Calculated properties

| Formula | Symmetry | Case | Functional | Remark | Result |
|---|---|---|---|---|---|
| HfAu4Zn | F-43m | - | DFT-PBEsol | - | volume 18.1 Å3/atom |
| B2 TiIr | - | pressurized to 8 GPa | v2-sregTM | doubtful | mean Fermi velocity ⟨v_F⟩ 2.937 10⁵ m/s |
| BaLi4Bi2 | R-3m | - | DFT-HSE06 | - | volume 25.9 Å3/atom |
| Sr2Mn4PbSi3 | Amm2 | - | DFT-HSE06 | doubtful: it includes the strain energy of another functional's geometry | E_f -0.01 eV/atom |
| Pb3ZrTi2O9 | Pm | - | WC | doubtful: it includes the strain energy of another functional's geometry | E_f -2.42 eV/atom |
| Tl2RbAsF6 | Fm-3m | in the unit cell of Cs2RbAsF6 | G0W0+BSE | - | E_b^exc of the direct-exciton ground state 1.144 eV; photon energy of the first optically allowed exciton resonance 3.422 eV; energy at which optical absorption first reaches 10 per micrometre 3.296 eV; reflectivity at 589 nm 8.348 %; real refractive index (589 nm) 1.813 |
| MgB2GeO6 | R-3 | - | MACE-MPA-0 (machine-learned potential) | - | bulk modulus K 159 GPa |
| Ti6InSn | Pm-3 | - | v2-sregTM | - | calculated energy gap 0.00 eV |
| SrCd5Bi4 | P-3m1 | - | SevenNet-0 (machine-learned potential) | - | volume 32.2 Å3/atom |
| Cu2PbS2Te | Imm2 | - | DFT-PBEsol | - | DOS within ~0.2 eV of E_F 0.733 states/eV per atom |
| ErPdAs2 | P4/nmm | - | PBEsol+DMFT | not the ground state | largest paramagnetic-state d-shell local moment at long times 0.039 μB; highest instantaneous on-site magnetic moment of the d electrons 0.760 μB; m*/m_band 1.022 |
| RhCoPtAl | Pmmm | ↑↑↓ spin order | DFT (LDA) | - | magnetic moment per atom 0.15 μ_B/atom |
| Sb4MnSe8 | R-3m | biaxial ε_∥ = +1.6%, (0001) plane | MS0 | - | DOS within ~0.4 eV of E_F 0.387 states/eV per atom; spin polarization near the Fermi level 11.54 %; maximum spin magnetic moment on a single atom 4.117 μB |
| GeAs2 | Pa-3 | - | vdW-DF-cx | - | DOS within ~0.4 eV of E_F 0.387 states/eV per atom |
| NaAu2PO4 | I-42m | - | DFT-r2SCAN | - | volume 13.5 Å3/atom |
| TaV7 | I4/mmm | - | DFT-PBEsol | - | DOS within ~0.2 eV of E_F 1.704 states/eV per atom |